Simulation summary

Calculations on NbZrGe₂As₂ [P4mm] with DFT-HSE06 yield a density of states within about 0.2 eV of the Fermi level of 0.209 states/eV per atom, a shear modulus (Hill average) of 57.23 GPa, a Young's modulus (Hill average) of 150.8 GPa, an elastic constant C11 of 251.7 GPa, an elastic constant C12 of 88.22 GPa and an elastic constant C13 of 64.63 GPa. Calculations on IrPtNiSi₃ [R3m] with optB88-vdW yield a density of states within about 0.2 eV of the Fermi level of 0.482 states/eV per atom.